DFT results

r²SCAN+rVV10 predicts that a surface Ru atom (bonded to 6 Al and 4 Ru, and to 2 C of the adsorbate; 0.2 Å above the adsorbate-free surface's top heavy atom) beside intact adsorbed tricarbonyl(2,3-dimethylbutadiene)ruthenium on clean RuAl(110) (adsorption density 1.00 nm⁻²) (remark: at best metastable, as a reacted form is lower) has a shortest bond length Ru-Al of 2.58 Å, a longest bond length Ru-Al of 2.74 Å, a shortest bond length Ru-Ru of 2.92 Å, a longest bond length Ru-Ru of 3.13 Å, a shortest bond length Ru-C (to the adsorbate) of 2.03 Å and a longest bond length Ru-C (to the adsorbate) of 2.21 Å.